Task: estimate the r²SCAN molecular dynamics result for the recoil ejection of Al from the surface of adsorbate-free Al(100) (Al kicked along the outward surface normal with 12.36 eV, bonded by 12 Al-Al bonds, 2.03 Å beneath the topmost atom, 1.27 nm² supercell, T = 0 K, single trajectory).
Answer: net upward shift of the aluminum atom 118.74 fs into the trajectory 6.52 angstrom and net upward shift of the aluminum atom 135.32 fs into the trajectory 7.06 angstrom